Computed values

At the DFT (PBE) level, ordered Zr0.5Hf0.5O2 [P-4m2] ((001) biaxial strain, ε = -1%) shows a lattice parameter a of 3.576 Å, a length of lattice vector c of 5.285 Å, a ρ of 8.202 g/cm3, a mean nearest-neighbour distance of 2.066 Å, a shortest center-to-vertex distance in the Zr coordination polyhedron of 2.069 Å and a first-shell Zr bond distance (max.) of 2.069 Å.
At the DFT (PBEsol) level, ordered InP0.875As0.125 [R3] shows a cell volume per atom of 23 Å3/atom.